Compound & System & Theory & Remark & Initial-state Ga 1s core-level shift (CLS) from the mean Ga binding energy in the defect-free film [eV] & Ga 1s binding energy shift in the initial-state approximation, relative to the same atom without the defect [eV] \\
\hline
low-density amorphous InGaZnO₄ (5.24 g/cm³) & Ga atom (with a share of the trapped electrons; neighbours O at 1.84, 1.91 and 1.91 Å; nearest metal In at 2.67 Å; 1.42 Å from the defect) at an O vacancy (charge 0; the missing O was bonded to 1 In, 1 Ga and 1 Zn; nearest metals In at 1.4 Å, Ga at 1.4 Å, Zn at 2.6 Å, Zn at 3.4 Å and Zn at 3.5 Å) & r2SCAN & not checked against measurements; a learned potential made the glass; with the core hole its sign may differ & 0.51 & 0.68 \\